Simulation summary

Formula  Space group  Method  ΔE(VB1–VB2) [eV]
triclinic C4H17N8O4PS2  P-1, no. 2  r2SCAN+rVV10  0.11
rhombohedral C6H14Cl6N2Pt  R-3m, no. 166  r2SCAN+rVV10  0.00
orthorhombic Sr2BiSbS5  Cmc21, no. 36  r2SCAN+rVV10  1.08
orthorhombic SrTbCuTe3  Cmcm, no. 63  r2SCAN+rVV10  0.00